[GAM] TaMnCoGa intermetallic (F-43m), Fe_Co, on 1 of 8 sublattice sites (remark: doubtful: it includes the strain energy of another functional's geometry): energy of substitution = 0.42 eV
[r2SCAN] Y₈P₃Se₄S (R-3m), V_Y[0] (next to 2 P, 1 S and 3 Se), supercell size: 32 atoms: average displacement of first-nearest-neighbor atoms away from the defect site = 0.025 Å, displacement d_max of the most displaced host atom = 0.064 Å
[HSE06] YRu₄P₂ (yttrium ruthenium phosphide) (P4₂/mnm): average DOS within approximately ±0.4 eV of the Fermi level = 0.516 states/eV per atom
[r2SCAN] Fe₃Al₂Ge (iron aluminum germanide) (P6₃/mmc): ΔE_f = -0.12 eV per atom
[PBEsol] MgTiCuIn intermetallic, (110) surface slab, ca. 11 Å thick, outermost indium exchanged for aluminum: electron work function = 4.03 eV
[r2SCAN+D3(BJ)-ATM] YAgS₂ (yttrium silver sulfide) (C2): ΔE_f = -1.63 eV per atom
[r2SCAN] Ta2W2Ru (I4/mmm), Fe substituting for Ru, 1 in 5: lattice constant a = 3.181 Å, c-axis length = 15.97 Å, average nearest-neighbor distance at the 8-coordinate dopant site = 2.719 Å, ΔV_atom/V_atom = -0.374 %
[mBJ] K₂O₆ICl (Pm) (remark: doubtful): m_e* = 0.70 m_0
[OFR2] Ag4HgGe2S7 (Cc), Au substituting for Ag (site 2 of 4), 1 in 8 (remark: doubtful: it includes the strain energy of another functional's geometry): energy of substitution = 0.32 eV
[HSE06] MnFeB3 (Cmcm), (001) surface, 8.8 Å film (remark: doubtful: it includes the strain energy of another functional's geometry): surface energy per unit area = 2.53 J m⁻²
[r2SCAN] ZrPdAs (P63/mmc), neutral Zr vacancy (site 1 of 2), 36-atom cell: average displacement of first-nearest-neighbor atoms away from the defect site = -0.025 Å, displacement d_max of the most displaced host atom = 0.167 Å
[HISS] HfCoSi (hafnium cobalt silicide) (Pnma), (001) slab, 3.5 Å thick film: average DOS within approximately ±0.2 eV of the Fermi level = 0.500 states/eV per atom
[vdW-DF2] Y₂ScTe₂ (yttrium scandium telluride) (P4/mbm), Ti_Y, on 1 of 12 sublattice sites: energy of substitution = 1.52 eV
[HSE06] HfCrSi (hafnium chromium silicide) (Pnma): average DOS within approximately ±0.4 eV of the Fermi level = 0.319 states/eV per atom
[SevenNet-0+D3(BJ) (machine-learned potential)] Hf₂Zr₂TiSe₁₀ (hafnium zirconium titanium selenide) (P3m1), V_Se[0] (site 10 of 10), 45-atom cell, μ_i = μ_i(pure element): energy of formation = 3.18 eV
[LDA] BaZnO₂ (barium zinc oxide) (Pnma), (100) slab, 14.9 Å thick film: electron affinity χ = 2.03 eV